Calculations on Mg3(AsO4)2 (P21/c) with r²SCAN+SOC yield a valence-band spin splitting of 0.00 meV, a VB spin-splitting coefficient α of 0.00 eV Å, a spin splitting of the conduction band of 0.00 meV and a coefficient α of the linear-in-k spin splitting in the conduction band of 0.00 eV Å. With r²SCAN+SOC, we obtain for Zn2CaF6 (P-31m, no. 162) a valence-band spin splitting of 0.00 meV, a VB spin-splitting coefficient α of 0.00 eV Å, a spin splitting of the conduction band of 0.00 meV and a coefficient α of the linear-in-k spin splitting in the conduction band of 0.00 eV Å.